DFT results

1. MgO4V2 (Cm): r2SCAN+U electron m* (∥ a) 12 m0, m_e*[010] 18 m0
2. C3H5BrCuN3S (P21/c): r2SCAN+rVV10 m_e* (2° from c*) 1.6 m0, m_e*[010] 3.1 m0, electron effective mass along a direction 2° from [100] 14 m0
3. KMnSb (P4/nmm): r2SCAN+rVV10 m_e* in the ab plane 1.4 m0, c-axis electron effective mass 1.3 m0
4. Ca4N2Se (Cmcm): DFT-r2SCAN m_e*[010] 0.45 m0, electron m* (∥ a) 0.47 m0, c-axis electron effective mass 0.60 m0
5. CuK2S4Ta (Fddd): r2SCAN+rVV10 electron m* (∥ a) 1.1 m0, m_e*[010] 2.2 m0, c-axis electron effective mass 18 m0
6. Ac3AtO4 (P4/mmm): DFT-r2SCAN m_e* in the ab plane 0.22 m0, c-axis electron effective mass 0.95 m0
7. BaBiFSe2 (P4/nmm): r2SCAN+rVV10 m_e* in the ab plane 0.12 m0, c-axis electron effective mass 26 m0
8. B4O7Rb2 (P-1): DFT-r2SCAN electron effective mass along a direction 11° from [110] 0.57 m0, CB effective mass m_e* at 26° from the a* direction 0.59 m0, m_e* (7° from c*) 0.65 m0
9. C15H19N (P-1): r2SCAN+rVV10 electron effective mass along a direction 2° from [100] 3.9 m0, conduction-band effective mass 16° off the ac-plane normal 13 m0, m_e* (17° from [001]) 33 m0
10. Br2I4NpRb2 (C2/m): r2SCAN+rVV10 m_e* (4° from [001]) 4.1 m0, m_e*[010] 4.7 m0, CB effective mass m_e* at 4° from the a* direction 8.4 m0
11. Sr3(Se2O5)(SeO3)Cl2 (Pnma): DFT-r2SCAN m_e*[010] 2.9 m0, electron m* (∥ a) 5.7 m0
12. Ba2La2NiO12W2 (R-3m): r2SCAN+U m_e* in the ab plane 2.0 m0, c-axis electron effective mass 27 m0
13. AtBaBiSr (R3m): r2SCAN+rVV10 m_e* in the ab plane 0.38 m0, c-axis electron effective mass 0.39 m0
14. CoHPuSb (P3m1): DFT-r2SCAN m_e* in the ab plane 3.5 m0, c-axis electron effective mass 15 m0
15. KHSO5·H2O (C2/c): r2SCAN+rVV10 m_e*[010] 3.5 m0, c-axis electron effective mass 4.5 m0
16. FeNiO8Pa2 (I-4): r2SCAN+U m_e* in the ab plane 14 m0, c-axis electron effective mass 31 m0